DFT results

| compound | system | theory | remark | result |
|---|---|---|---|---|
| (101) surface of α-cristobalite SiO₂ with 4.9 Q³ silanols/nm² | band of the O-H stretch of weakly hydrogen-bonded OH bonded to Si (2 modes per cell) at the reacting site after the step O-H* + SiMe3(NMe2) → O-SiMe3* + HNMe2, simulation cell of 1.6 nm² | rev-vdW-DF2 | not checked against measurements; the product may have lower forms | infrared intensity (per cell, field normal to the surface) 77 km/mol |
| (110)-oriented silicon with hydrogen surface termination outside the reaction site | band of the Si-H stretch of SiH bonded to three Si (4 modes per cell) at the reacting site after the step SnCl4(g) → SnCl3* + Cl* (at two bonded surface atoms (bare Si and bare Si)), simulation cell of 1.3 nm² | GGA-PBEsol | not checked against measurements; the product may have lower forms; rough, from few k-points | infrared intensity (per cell, summed over both in-plane directions) 190 km/mol |
| hydroxylated monoclinic HfO2(-111), with 2.3 terminal OH and 2.3 bridging OH per nm² | band of the antisymmetric Hf-O stretch of O bonded to two Hf (one mode per cell) at the reacting site after the step O-H* + Hf(OMe)4 → O-Hf(OMe)3* + MeOH, 1.3 nm² cell | GGA-PBEsol | not checked against measurements; the product may have lower forms | infrared intensity (per cell, field normal to the surface) 98 km/mol |